DFT results

single interstitial Al atom in a-HfAl₂O₅, defect charge +3, ensemble average over cells by r²SCAN (remark: a learned potential made the glass; a saddle is unconfirmed) => Bader charge of Al (at the transition state of migration) 2.57 e, net spin moment (at the transition state of migration) 0.0 μB, distance from Al to its nearest atom (at the transition state of migration) 1.74 Å, strain energy of the glass (at the transition state of migration) 7.45 eV
Al₂O₃ (amorphous, bare surface), surface Al atom (bonded to 3 O, and to C and Zn of the adsorbate; level with the adsorbate-free surface's top heavy atom) beside intact adsorbed ZnEt2, areal coverage of 0.90 per square nanometer by r²SCAN on r²SCAN+rVV10 geometries (remark: one small patch, and a learned potential made the glass; at best metastable, as a reacted form is lower; a bond of the surface opens) => Bader charge of Al (ground state) 2.45 e, Bader charge of Al (with the core hole, counting its charge) 2.81 e